Relaxed structures from a DFT study of interstitial Mn inside the layer in free-standing monolayer 2H-MoTe2

They can include metastable forms and reference structures, such as a clean host or a free molecule. Learned potentials proposed many of the starting structures, and made any amorphous part.

A slab (MnMo36Te72, charge +1, net moment 2 μB), relaxed in rev-vdW-DF2:
109
Lattice="21.2289 0 0 -10.6145 18.3848 0 0 0 20" pbc="T T F"
Te -1.767 5.251 8.067
Te -8.718 17.291 8.068
Te 5.184 17.291 8.068
Te 3.559 2.032 8.187
Te 7.089 2.048 8.185
Te 10.605 2.047 8.184
Te 14.135 2.03 8.188
Te 1.77 5.128 8.188
Te 5.31 5.108 8.199
Te 8.847 5.111 8.189
Te 12.384 5.107 8.2
Te 15.924 5.128 8.186
Te -3.551 8.201 8.199
Te 0.016 8.201 8.198
Te 3.549 8.178 8.186
Te 7.082 8.17 8.189
Te 10.612 8.169 8.188
Te 14.144 8.178 8.186
Te -5.302 11.237 8.183
Te -1.768 11.243 8.19
Te 1.766 11.237 8.185
Te 5.307 11.224 8.185
Te 8.847 11.235 8.201
Te 12.386 11.223 8.186
Te -7.056 14.271 8.199
Te -3.53 14.295 8.19
Te -0.007 14.295 8.188
Te 3.519 14.271 8.2
Te 7.058 14.29 8.191
Te 10.635 14.289 8.187
Te -5.272 17.361 8.197
Te -1.768 17.359 8.185
Te 1.736 17.36 8.2
Te 0.01 2.046 8.254
Te 17.685 2.046 8.255
Te 8.848 17.354 8.254
Mo 7.1 0.009 10.003
Mo 10.592 0.011 10.003
Mn 19.461 1.021 9.996
Mo 5.319 3.05 10.001
Mo 12.374 3.047 10.001
Mo 1.826 3.095 9.998
Mo 8.848 3.071 10.003
Mo 15.868 3.096 9.998
Mo -1.767 3.434 9.996
Mo -3.515 6.14 9.999
Mo -0.021 6.142 10
Mo 3.532 6.144 10.002
Mo 7.082 6.131 10.003
Mo 10.612 6.132 10.003
Mo 14.163 6.144 10.001
Mo -1.767 9.208 10.003
Mo 1.79 9.207 10.003
Mo 5.315 9.19 10.003
Mo 8.848 9.187 10.003
Mo 12.377 9.188 10.003
Mo 15.903 9.209 10.003
Mo 3.537 12.231 10.004
Mo 14.159 12.23 10.003
Mo -3.538 12.256 10.004
Mo 0.001 12.258 10.004
Mo 7.058 12.255 10.003
Mo 10.634 12.257 10.002
Mo -8.822 15.332 10.001
Mo -5.292 15.314 10.003
Mo -1.767 15.32 10.004
Mo 1.753 15.311 10.003
Mo 5.284 15.334 10.001
Mo 8.85 15.257 10
Mo -10.291 18.198 9.997
Mo 6.757 18.197 9.999
Mo -7.073 18.359 10
Mo 3.54 18.358 10.001
Te 0.008 2.046 11.74
Te 17.686 2.046 11.74
Te 8.848 17.357 11.742
Te 3.556 2.032 11.812
Te 7.087 2.048 11.819
Te 10.606 2.048 11.821
Te 14.138 2.031 11.812
Te 1.769 5.126 11.812
Te 5.309 5.107 11.805
Te 8.847 5.111 11.817
Te 12.386 5.106 11.803
Te 15.925 5.126 11.813
Te -3.551 8.198 11.805
Te 0.016 8.198 11.806
Te 3.549 8.177 11.819
Te 7.082 8.169 11.817
Te 10.612 8.169 11.819
Te 14.145 8.177 11.819
Te -5.302 11.236 11.824
Te -1.768 11.242 11.818
Te 1.767 11.237 11.822
Te 5.307 11.224 11.822
Te 8.847 11.236 11.804
Te 12.386 11.224 11.819
Te -7.057 14.272 11.805
Te -3.531 14.296 11.818
Te -0.006 14.295 11.821
Te 3.52 14.273 11.806
Te 7.059 14.292 11.812
Te 10.634 14.291 11.815
Te -5.274 17.363 11.806
Te -1.768 17.36 11.822
Te 1.738 17.361 11.805
Te -1.768 5.247 11.93
Te -8.72 17.293 11.93
Te 5.185 17.292 11.933

A slab (MnMo81Te162, charge +1, net moment 2 μB), relaxed in r2SCAN+rVV10:
244
Lattice="31.8562 0 0 -15.9281 27.5883 0 0 0 20" pbc="T T F"
Te -1.769 5.261 8.088
Te -14.026 26.49 8.088
Te 10.487 26.49 8.088
Te 3.569 2.034 8.205
Te 7.103 2.048 8.197
Te 10.629 2.047 8.205
Te 14.159 2.047 8.202
Te 17.689 2.047 8.206
Te 21.214 2.048 8.197
Te 24.749 2.034 8.206
Te 1.777 5.139 8.205
Te 5.319 5.114 8.216
Te 8.859 5.115 8.202
Te 12.393 5.113 8.202
Te 15.925 5.113 8.202
Te 19.459 5.115 8.202
Te 22.999 5.114 8.216
Te 26.541 5.138 8.205
Te -3.557 8.216 8.216
Te 0.019 8.216 8.216
Te 3.556 8.192 8.197
Te 7.089 8.18 8.202
Te 10.624 8.177 8.203
Te 14.159 8.176 8.202
Te 17.694 8.177 8.204
Te 21.228 8.179 8.202
Te 24.762 8.192 8.197
Te 5.317 11.246 8.205
Te 8.855 11.241 8.202
Te 12.391 11.239 8.202
Te 15.927 11.239 8.202
Te 19.463 11.24 8.203
Te 23 11.246 8.206
Te -5.317 11.261 8.201
Te -1.769 11.261 8.199
Te 1.778 11.261 8.201
Te -7.083 14.311 8.202
Te -3.54 14.314 8.204
Te 0.002 14.314 8.204
Te 3.544 14.311 8.202
Te 7.083 14.303 8.202
Te 10.621 14.3 8.203
Te 14.159 14.299 8.204
Te 17.697 14.3 8.203
Te 21.235 14.303 8.203
Te -8.845 17.364 8.202
Te -5.308 17.371 8.203
Te -1.769 17.373 8.203
Te 1.769 17.371 8.203
Te 5.307 17.364 8.202
Te 8.848 17.361 8.206
Te 12.389 17.359 8.203
Te 15.928 17.359 8.202
Te 19.47 17.361 8.206
Te -10.604 20.418 8.201
Te -7.072 20.43 8.204
Te -3.537 20.434 8.203
Te -0.002 20.434 8.203
Te 3.533 20.43 8.204
Te 7.065 20.418 8.202
Te 10.612 20.413 8.197
Te 14.159 20.426 8.216
Te 17.706 20.413 8.197
Te -12.361 23.465 8.216
Te -8.83 23.491 8.2
Te -5.301 23.498 8.204
Te -1.769 23.5 8.203
Te 1.762 23.498 8.204
Te 5.292 23.49 8.2
Te 8.822 23.465 8.217
Te 12.366 23.481 8.206
Te 15.951 23.481 8.205
Te -10.573 26.561 8.216
Te -7.056 26.562 8.201
Te -3.532 26.567 8.202
Te -0.006 26.567 8.202
Te 3.518 26.562 8.201
Te 7.035 26.561 8.216
Te 0.025 2.058 8.266
Te 28.292 2.058 8.266
Te 14.159 26.538 8.267
Mo 7.118 0.012 9.999
Mo 10.631 -0.001 9.999
Mo 14.159 0.003 9.999
Mo 17.686 -0.001 9.999
Mo 21.199 0.012 10
Mn 30.087 1.022 10.001
Mo 1.836 3.103 10
Mo 5.332 3.05 9.999
Mo 8.858 3.072 9.999
Mo 12.394 3.071 9.999
Mo 15.924 3.071 9.999
Mo 19.46 3.072 9.999
Mo 22.986 3.05 10
Mo 26.481 3.103 10
Mo -1.769 3.438 10
Mo 7.094 6.139 9.999
Mo 10.625 6.134 9.999
Mo 14.159 6.135 9.999
Mo 17.693 6.134 9.999
Mo 21.224 6.139 9.999
Mo -3.519 6.15 10
Mo -0.02 6.151 10
Mo 3.538 6.157 9.999
Mo 24.78 6.157 10
Mo -1.769 9.227 9.999
Mo 1.8 9.224 9.999
Mo 5.32 9.2 9.999
Mo 8.855 9.199 9.999
Mo 12.392 9.198 9.999
Mo 15.926 9.198 9.999
Mo 19.463 9.199 9.999
Mo 22.998 9.2 9.999
Mo 26.518 9.224 9.999
Mo -7.084 12.272 9.999
Mo -3.54 12.271 9.999
Mo 0.002 12.271 9.999
Mo 3.546 12.272 9.999
Mo 7.087 12.263 9.999
Mo 10.623 12.259 9.999
Mo 14.159 12.258 9.999
Mo 17.695 12.259 9.999
Mo 21.231 12.263 9.999
Mo -5.312 15.33 9.999
Mo -1.769 15.332 9.999
Mo 1.774 15.33 9.999
Mo 5.313 15.325 9.999
Mo 8.852 15.319 9.999
Mo 12.389 15.32 9.999
Mo 15.929 15.32 9.999
Mo 19.466 15.32 9.999
Mo 23.005 15.325 9.999
Mo -10.612 18.382 9.999
Mo -7.078 18.388 9.999
Mo -3.539 18.392 9.999
Mo 0 18.392 9.999
Mo 3.539 18.388 9.999
Mo 7.073 18.382 9.999
Mo 10.621 18.381 10
Mo 14.159 18.376 10
Mo 17.697 18.381 9.999
Mo 8.841 21.418 10
Mo 12.365 21.446 10
Mo 15.952 21.446 10
Mo 19.477 21.418 10
Mo -8.841 21.452 9.999
Mo -5.304 21.455 9.999
Mo -1.769 21.457 9.999
Mo 1.766 21.455 9.999
Mo 5.302 21.452 9.999
Mo 14.159 24.446 10.001
Mo -14.131 24.53 10
Mo -10.591 24.507 10
Mo -7.07 24.519 9.999
Mo -3.535 24.524 9.999
Mo -0.004 24.524 9.999
Mo 3.531 24.519 9.999
Mo 7.052 24.507 10
Mo 10.592 24.531 10
Mo -15.605 27.402 10
Mo 12.067 27.402 10
Mo -12.381 27.561 10
Mo 8.843 27.561 10
Te 0.026 2.058 11.735
Te 28.292 2.058 11.735
Te 14.159 26.538 11.735
Te 3.569 2.034 11.794
Te 7.104 2.049 11.802
Te 10.629 2.047 11.792
Te 14.159 2.047 11.795
Te 17.689 2.047 11.793
Te 21.214 2.048 11.802
Te 24.748 2.034 11.795
Te 1.777 5.139 11.794
Te 5.319 5.114 11.783
Te 8.859 5.115 11.796
Te 12.393 5.113 11.795
Te 15.925 5.113 11.795
Te 19.459 5.115 11.796
Te 22.999 5.114 11.783
Te 26.541 5.139 11.795
Te -3.557 8.216 11.783
Te 0.019 8.216 11.783
Te 3.556 8.193 11.802
Te 7.09 8.18 11.796
Te 10.624 8.177 11.794
Te 14.159 8.176 11.795
Te 17.693 8.177 11.794
Te 21.228 8.18 11.796
Te 24.761 8.193 11.802
Te 5.317 11.246 11.792
Te 8.855 11.241 11.795
Te 12.391 11.238 11.795
Te 15.927 11.239 11.795
Te 19.463 11.241 11.795
Te 23 11.246 11.793
Te -5.317 11.261 11.797
Te -1.769 11.261 11.799
Te 1.778 11.261 11.797
Te -7.082 14.311 11.796
Te -3.54 14.314 11.794
Te 0.002 14.314 11.794
Te 3.544 14.311 11.796
Te 7.082 14.303 11.795
Te 10.621 14.3 11.795
Te 14.159 14.299 11.794
Te 17.697 14.3 11.795
Te 21.235 14.303 11.796
Te -8.845 17.364 11.796
Te -5.308 17.371 11.795
Te -1.769 17.373 11.795
Te 1.769 17.371 11.795
Te 5.307 17.364 11.796
Te 8.847 17.36 11.793
Te 12.389 17.359 11.796
Te 15.928 17.359 11.796
Te 19.47 17.36 11.793
Te -10.603 20.418 11.797
Te -7.072 20.43 11.794
Te -3.537 20.434 11.795
Te -0.002 20.434 11.795
Te 3.533 20.43 11.794
Te 7.065 20.418 11.797
Te 10.611 20.412 11.802
Te 14.159 20.425 11.783
Te 17.706 20.412 11.802
Te -12.361 23.464 11.783
Te -8.83 23.49 11.799
Te -5.301 23.498 11.794
Te -1.769 23.5 11.795
Te 1.762 23.498 11.794
Te 5.291 23.49 11.799
Te 8.822 23.464 11.783
Te 12.366 23.48 11.795
Te 15.951 23.481 11.795
Te -10.573 26.561 11.783
Te -7.056 26.562 11.797
Te -3.532 26.567 11.796
Te -0.007 26.567 11.796
Te 3.517 26.562 11.797
Te 7.034 26.561 11.783
Te -1.769 5.262 11.912
Te -14.026 26.49 11.912
Te 10.487 26.49 11.912

A slab (MnMo36Te72, net moment 3 μB), relaxed in rev-vdW-DF2:
109
Lattice="21.2289 0 0 -10.6145 18.3848 0 0 0 20" pbc="T T F"
Te -1.769 5.26 8.076
Te -8.713 17.287 8.076
Te 5.175 17.287 8.077
Te 3.554 2.027 8.19
Te 7.086 2.045 8.187
Te 10.605 2.044 8.186
Te 14.137 2.027 8.19
Te 1.763 5.129 8.19
Te 5.304 5.105 8.201
Te 8.846 5.11 8.19
Te 12.387 5.105 8.202
Te 15.927 5.129 8.19
Te -3.55 8.21 8.196
Te 0.012 8.209 8.195
Te 3.545 8.178 8.186
Te 7.079 8.169 8.19
Te 10.612 8.169 8.19
Te 14.146 8.179 8.186
Te -5.301 11.239 8.182
Te -1.769 11.248 8.185
Te 1.763 11.239 8.182
Te 5.304 11.226 8.186
Te 8.845 11.239 8.202
Te 12.387 11.226 8.186
Te -7.049 14.27 8.197
Te -3.527 14.293 8.185
Te -0.011 14.293 8.185
Te 3.511 14.27 8.197
Te 7.055 14.294 8.19
Te 10.636 14.294 8.189
Te -5.268 17.355 8.196
Te -1.769 17.356 8.183
Te 1.73 17.355 8.197
Te 0.013 2.05 8.258
Te 17.679 2.05 8.259
Te 8.846 17.349 8.259
Mo 7.102 0.004 10.002
Mo 10.589 0.005 10.002
Mn 19.46 1.021 9.997
Mo 5.318 3.046 10.001
Mo 12.372 3.046 10.001
Mo 1.827 3.097 9.999
Mo 8.846 3.068 10.002
Mo 15.864 3.098 10
Mo -1.769 3.431 9.999
Mo 3.528 6.146 10.001
Mo 7.079 6.13 10.002
Mo 10.612 6.13 10.002
Mo 14.163 6.147 10.001
Mo -3.512 6.162 10
Mo -0.027 6.163 10
Mo -1.769 9.22 10.001
Mo 1.786 9.212 10.001
Mo 5.311 9.191 10.001
Mo 8.846 9.188 10.001
Mo 12.379 9.19 10.001
Mo 15.905 9.214 10.001
Mo 3.529 12.231 10.001
Mo 14.162 12.231 10.001
Mo -3.536 12.258 10.002
Mo -0.003 12.259 10.002
Mo 7.055 12.256 10.001
Mo 10.636 12.257 10.001
Mo -8.804 15.327 10
Mo -5.283 15.307 10.001
Mo -1.769 15.317 10.002
Mo 1.745 15.306 10.002
Mo 5.265 15.327 10.001
Mo 8.846 15.254 10
Mo -10.297 18.203 9.999
Mo 6.759 18.202 9.999
Mo -7.06 18.344 10
Mo 3.523 18.345 10.001
Te 0.012 2.05 11.739
Te 17.68 2.05 11.739
Te 8.846 17.35 11.739
Te 3.553 2.027 11.81
Te 7.085 2.045 11.817
Te 10.605 2.045 11.817
Te 14.138 2.027 11.811
Te 1.762 5.128 11.81
Te 5.303 5.105 11.801
Te 8.845 5.11 11.813
Te 12.388 5.105 11.801
Te 15.928 5.128 11.811
Te -3.55 8.209 11.805
Te 0.012 8.208 11.806
Te 3.544 8.178 11.816
Te 7.079 8.169 11.813
Te 10.612 8.17 11.813
Te 14.146 8.178 11.816
Te -5.301 11.239 11.821
Te -1.769 11.247 11.818
Te 1.763 11.238 11.821
Te 5.304 11.226 11.817
Te 8.845 11.24 11.8
Te 12.386 11.226 11.816
Te -7.05 14.271 11.805
Te -3.528 14.293 11.818
Te -0.01 14.293 11.819
Te 3.512 14.27 11.806
Te 7.055 14.295 11.811
Te 10.635 14.295 11.811
Te -5.269 17.355 11.807
Te -1.769 17.357 11.821
Te 1.731 17.355 11.806
Te -1.769 5.259 11.923
Te -8.714 17.288 11.923
Te 5.176 17.288 11.924

A slab (MnMo81Te162, net moment 3 μB), relaxed in r2SCAN+rVV10:
244
Lattice="31.8562 0 0 -15.9281 27.5883 0 0 0 20" pbc="T T F"
Te -1.77 5.27 8.1
Te -14.019 26.486 8.1
Te 10.479 26.486 8.1
Te 3.565 2.028 8.207
Te 7.1 2.044 8.198
Te 10.627 2.044 8.206
Te 14.158 2.044 8.203
Te 17.69 2.044 8.206
Te 21.216 2.044 8.198
Te 24.752 2.028 8.207
Te 1.769 5.139 8.207
Te 5.311 5.11 8.218
Te 8.854 5.112 8.203
Te 12.391 5.111 8.204
Te 15.926 5.111 8.204
Te 19.462 5.112 8.203
Te 23.006 5.11 8.218
Te 26.548 5.139 8.207
Te -3.555 8.227 8.214
Te 0.015 8.227 8.214
Te 3.55 8.192 8.198
Te 7.085 8.178 8.203
Te 10.622 8.176 8.205
Te 14.158 8.176 8.203
Te 17.695 8.176 8.205
Te 21.232 8.178 8.203
Te 24.766 8.193 8.198
Te 5.314 11.247 8.206
Te 8.852 11.24 8.204
Te 12.39 11.239 8.203
Te 15.927 11.239 8.203
Te 19.465 11.24 8.204
Te 23.003 11.247 8.206
Te -5.316 11.266 8.201
Te -1.77 11.27 8.198
Te 1.776 11.266 8.201
Te -7.081 14.313 8.201
Te -3.54 14.318 8.203
Te 0.001 14.318 8.203
Te 3.541 14.313 8.201
Te 7.08 14.305 8.203
Te 10.62 14.302 8.204
Te 14.158 14.302 8.205
Te 17.697 14.302 8.204
Te 21.237 14.305 8.203
Te -8.843 17.365 8.201
Te -5.306 17.372 8.202
Te -1.77 17.375 8.202
Te 1.767 17.372 8.202
Te 5.303 17.365 8.201
Te 8.845 17.363 8.206
Te 12.388 17.364 8.203
Te 15.928 17.364 8.203
Te 19.472 17.363 8.206
Te -10.599 20.417 8.201
Te -7.068 20.429 8.203
Te -3.536 20.434 8.202
Te -0.004 20.434 8.202
Te 3.529 20.429 8.203
Te 7.06 20.417 8.201
Te 10.608 20.417 8.198
Te 14.158 20.434 8.218
Te 17.708 20.417 8.198
Te -12.351 23.462 8.214
Te -8.823 23.486 8.198
Te -5.298 23.495 8.203
Te -1.77 23.497 8.202
Te 1.758 23.495 8.203
Te 5.283 23.486 8.198
Te 8.811 23.462 8.214
Te 12.362 23.487 8.207
Te 15.954 23.487 8.207
Te -10.566 26.553 8.214
Te -7.053 26.559 8.201
Te -3.532 26.564 8.201
Te -0.008 26.564 8.201
Te 3.514 26.559 8.201
Te 7.026 26.553 8.214
Te 0.027 2.059 8.268
Te 28.289 2.06 8.268
Te 14.158 26.535 8.268
Mo 7.124 0.005 9.999
Mo 14.158 -0.001 9.999
Mo 21.193 0.005 9.999
Mn 30.086 1.022 10.003
Mo 5.332 3.047 10
Mo 22.985 3.047 10
Mo 1.836 3.103 10
Mo 8.857 3.069 9.999
Mo 12.394 3.068 9.999
Mo 15.923 3.068 9.999
Mo 19.459 3.069 9.999
Mo 26.481 3.104 10.001
Mo -1.77 3.427 10
Mo 7.089 6.137 9.999
Mo 10.623 6.132 9.999
Mo 14.158 6.133 9.999
Mo 17.694 6.132 9.999
Mo 21.227 6.137 9.999
Mo -3.516 6.175 10
Mo -0.023 6.175 10
Mo 3.535 6.159 10
Mo 24.782 6.159 10
Mo -1.77 9.243 9.999
Mo 1.797 9.232 9.999
Mo 5.316 9.202 9.999
Mo 8.852 9.199 9.999
Mo 12.39 9.197 9.999
Mo 15.926 9.197 9.999
Mo 19.465 9.199 9.999
Mo 23 9.202 9.999
Mo 26.52 9.232 9.999
Mo -7.083 12.277 9.999
Mo -3.54 12.279 9.999
Mo 0 12.279 9.999
Mo 3.543 12.277 9.999
Mo 7.084 12.264 9.999
Mo 10.621 12.26 9.999
Mo 14.158 12.259 9.999
Mo 17.696 12.26 9.999
Mo 21.233 12.264 9.999
Mo -8.848 15.327 9.999
Mo -5.311 15.333 9.999
Mo -1.77 15.337 9.999
Mo 1.772 15.333 9.999
Mo 5.309 15.327 9.999
Mo 8.849 15.321 9.999
Mo 12.388 15.323 9.999
Mo 15.929 15.323 9.999
Mo 19.468 15.321 9.999
Mo -10.607 18.381 9.999
Mo -7.074 18.387 9.999
Mo -3.538 18.393 9.999
Mo -0.002 18.393 9.999
Mo 3.535 18.387 9.999
Mo 7.068 18.381 9.999
Mo 10.618 18.383 9.999
Mo 14.158 18.38 9.999
Mo 17.699 18.383 9.999
Mo -8.834 21.449 9.999
Mo 5.295 21.449 9.999
Mo 8.831 21.416 9.999
Mo 12.361 21.448 10
Mo 15.955 21.448 10
Mo 19.485 21.416 9.999
Mo -5.301 21.453 9.999
Mo -1.77 21.455 9.999
Mo 1.761 21.453 9.999
Mo 14.158 24.447 10.001
Mo -14.108 24.521 10
Mo -10.578 24.5 9.999
Mo -7.064 24.515 9.999
Mo -3.533 24.521 9.999
Mo -0.006 24.521 9.999
Mo 3.524 24.515 9.999
Mo 7.039 24.5 9.999
Mo 10.569 24.521 10
Mo -15.615 27.408 10
Mo 12.075 27.408 10
Mo -12.362 27.546 10
Mo 8.822 27.546 10
Mo -5.294 27.584 9.999
Mo 1.754 27.584 9.999
Te 0.028 2.06 11.734
Te 28.288 2.06 11.734
Te 14.158 26.534 11.734
Te 3.566 2.028 11.793
Te 7.101 2.044 11.8
Te 10.627 2.044 11.792
Te 14.158 2.044 11.794
Te 17.689 2.044 11.791
Te 21.216 2.044 11.8
Te 24.751 2.028 11.793
Te 1.769 5.139 11.793
Te 5.312 5.11 11.781
Te 8.855 5.112 11.795
Te 12.391 5.111 11.794
Te 15.926 5.111 11.794
Te 19.462 5.112 11.795
Te 23.005 5.11 11.781
Te 26.547 5.139 11.793
Te -3.555 8.228 11.785
Te 0.015 8.228 11.785
Te 3.551 8.193 11.8
Te 7.085 8.178 11.795
Te 10.622 8.176 11.793
Te 14.158 8.176 11.794
Te 17.695 8.176 11.793
Te 21.232 8.178 11.794
Te 24.766 8.193 11.8
Te 5.314 11.247 11.791
Te 8.852 11.241 11.794
Te 12.39 11.239 11.794
Te 15.927 11.239 11.794
Te 19.465 11.241 11.794
Te 23.003 11.247 11.791
Te -5.316 11.266 11.797
Te -1.77 11.27 11.8
Te 1.776 11.266 11.797
Te -7.081 14.313 11.796
Te -3.54 14.318 11.794
Te 0.001 14.318 11.794
Te 3.541 14.313 11.796
Te 7.08 14.305 11.794
Te 10.62 14.302 11.794
Te 14.158 14.302 11.793
Te 17.697 14.302 11.794
Te 21.237 14.305 11.794
Te -8.842 17.365 11.796
Te -5.306 17.372 11.795
Te -1.77 17.375 11.795
Te 1.766 17.372 11.795
Te 5.303 17.365 11.796
Te 8.845 17.363 11.791
Te 12.388 17.364 11.795
Te 15.928 17.364 11.795
Te 19.472 17.363 11.792
Te -10.599 20.417 11.797
Te -7.068 20.429 11.794
Te -3.536 20.434 11.795
Te -0.004 20.434 11.795
Te 3.529 20.429 11.794
Te 7.059 20.417 11.797
Te 10.608 20.417 11.8
Te 14.158 20.433 11.781
Te 17.709 20.417 11.8
Te -12.35 23.461 11.785
Te -8.822 23.486 11.8
Te -5.298 23.495 11.794
Te -1.77 23.497 11.795
Te 1.758 23.495 11.794
Te 5.283 23.486 11.8
Te 8.81 23.461 11.785
Te 12.362 23.486 11.793
Te 15.955 23.486 11.793
Te -10.565 26.553 11.785
Te -7.053 26.559 11.797
Te -3.531 26.564 11.796
Te -0.008 26.564 11.796
Te 3.513 26.559 11.797
Te 7.025 26.553 11.785
Te -1.77 5.271 11.9
Te -14.018 26.486 11.9
Te 10.479 26.486 11.9

A slab (MnMo36Te72, charge -1, net moment 4 μB), relaxed in rev-vdW-DF2:
109
Lattice="21.2289 0 0 -10.6145 18.3848 0 0 0 20" pbc="T T F"
Te -1.769 5.271 8.069
Te -8.715 17.282 8.073
Te 5.177 17.282 8.073
Te 3.547 2.013 8.202
Te 7.083 2.039 8.188
Te 10.608 2.039 8.188
Te 14.143 2.014 8.202
Te 1.755 5.131 8.197
Te 5.298 5.099 8.199
Te 8.845 5.105 8.195
Te 12.392 5.099 8.199
Te 15.935 5.131 8.197
Te -3.548 8.218 8.198
Te 0.01 8.219 8.197
Te 3.543 8.177 8.188
Te 7.078 8.165 8.191
Te 10.613 8.165 8.191
Te 14.148 8.177 8.188
Te -5.302 11.242 8.181
Te 1.765 11.243 8.181
Te 5.305 11.225 8.186
Te 8.845 11.236 8.201
Te 12.386 11.225 8.186
Te -1.769 11.255 8.183
Te -7.05 14.272 8.201
Te -3.526 14.292 8.182
Te -0.011 14.293 8.182
Te 3.512 14.272 8.201
Te 7.057 14.291 8.19
Te 10.634 14.291 8.19
Te -5.264 17.347 8.191
Te 1.727 17.348 8.191
Te -1.769 17.353 8.183
Te 0.005 2.054 8.265
Te 17.687 2.054 8.265
Te 8.846 17.352 8.27
Mn 19.46 1.025 9.998
Mo 5.319 3.047 10
Mo 12.372 3.047 10
Mo 1.819 3.1 10
Mo 8.846 3.058 10
Mo 15.871 3.1 10
Mo -1.768 3.455 10
Mo 3.532 6.146 10
Mo 7.071 6.124 10
Mo 10.619 6.125 10
Mo 14.158 6.146 10
Mo -3.496 6.174 10
Mo -0.043 6.176 10
Mo -5.325 9.22 10
Mo -1.769 9.235 10
Mo 1.787 9.221 10
Mo 5.311 9.191 10
Mo 8.845 9.186 10
Mo 12.379 9.191 10
Mo 3.53 12.231 10
Mo 14.161 12.23 10
Mo -3.537 12.261 10
Mo -0.001 12.261 10
Mo 7.058 12.252 10
Mo 10.633 12.252 10
Mo 8.845 15.246 10
Mo -8.81 15.328 10
Mo -5.275 15.307 10
Mo -1.769 15.314 10
Mo 1.737 15.307 10
Mo 5.272 15.329 10
Mo -10.285 18.202 10
Mo 6.748 18.203 10
Mo -7.057 18.309 10
Mo 3.52 18.311 10
Mo -3.513 18.38 10
Mo -0.025 18.381 10
Te 0.004 2.054 11.735
Te 17.687 2.054 11.734
Te 8.846 17.352 11.729
Te 3.548 2.013 11.797
Te 7.083 2.039 11.812
Te 10.608 2.039 11.812
Te 14.143 2.014 11.798
Te 1.755 5.132 11.803
Te 5.298 5.099 11.801
Te 8.845 5.105 11.804
Te 12.392 5.099 11.8
Te 15.935 5.131 11.803
Te -3.548 8.218 11.802
Te 0.011 8.219 11.802
Te 3.543 8.177 11.812
Te 7.078 8.165 11.808
Te 10.613 8.165 11.808
Te 14.147 8.177 11.812
Te -5.302 11.243 11.818
Te 1.765 11.243 11.818
Te 5.305 11.225 11.814
Te 8.845 11.236 11.798
Te 12.386 11.225 11.814
Te -1.769 11.255 11.816
Te -7.05 14.272 11.798
Te -3.526 14.292 11.817
Te -0.011 14.293 11.817
Te 3.512 14.272 11.798
Te 7.056 14.291 11.809
Te 10.634 14.291 11.809
Te -5.264 17.347 11.809
Te 1.727 17.348 11.808
Te -1.769 17.353 11.816
Te -1.769 5.271 11.931
Te -8.714 17.282 11.927
Te 5.177 17.282 11.927
